{"compound": "1T-vanadium diselenide", "space_group": "P-3m1", "method": "r2SCAN", "density [g/cm³]": 5.36, "energy above competing phases [meV/atom]": 14, "cohesive energy [eV/atom]": 4.08, "states at Fermi level [per eV per atom]": 0.43}
{"compound": "B4AsP3", "space_group": "P3m1", "method": "r²SCAN+rVV10", "density [g/cm³]": 3.62, "energy above competing phases [meV/atom]": 34, "cohesive energy [eV/atom]": 5.23}
{"compound": "Ba7Ge2S6", "space_group": "Imm2", "method": "r2SCAN", "volume [Å³ per atom]": 33}
{"compound": "Ti5V4C6", "space_group": "C2/m", "system": "neutral C vacancy", "method": "r2SCAN", "change of the net moment by a vacancy [μB]": 0.00}
{"compound": "Mo2Re3O2N8H5", "space_group": "Cm", "system": "carriers: electrons", "method": "HSE06", "electron mass in HSE06, in the lightest direction [mₑ]": 0.31, "assured density-of-states mass of the electrons in HSE06 [mₑ]": 1.34, "complexity factor of the electrons in HSE06": 7.8, "assured complexity factor of the electrons in HSE06": 4.4, "least vertical distance from the electrons' band to the next, near its edge, in HSE06 [eV]": 0.35, "least vertical distance from the electrons' band to the next, near its edge, in HSE06, up to 5 eV [eV]": 0.35}
{"compound": "Zr5Se8", "space_group": "Cm", "method": "r²SCAN+rVV10", "bulk modulus [GPa]": 50}
{"compound": "(21-30)-oriented IrBe3 surface", "space_group": "P6_3/mmc", "method": "r2SCAN", "work function [eV]": 4.5}
{"compound": "AlB2-type uranium diboride", "method": "PBEsol", "density [g/cm³]": 13.40, "energy above competing phases [meV/atom]": -177, "states at Fermi level [per eV per atom]": 0.76, "measured": "density = 12.7 g/cm³ (298 K)"}
{"compound": "Cs4Ti3Cl10", "space_group": "Cmce", "method": "r²SCAN+U", "formation energy [eV per atom]": -2.1}
{"compound": "Ti12Pt2C6N5", "space_group": "R-3m", "method": "r2SCAN", "remark": "with spin-orbit coupling", "energy above competing phases [meV/atom]": 41}
{"compound": "YPd4Cu6Au2", "space_group": "Immm", "system": "(010) surface", "method": "r2SCAN", "surface energy [J/m²]": 1.5}
{"compound": "(310)-oriented KPt4Si4 surface", "space_group": "I422", "method": "r2SCAN", "work function [eV]": 4.0}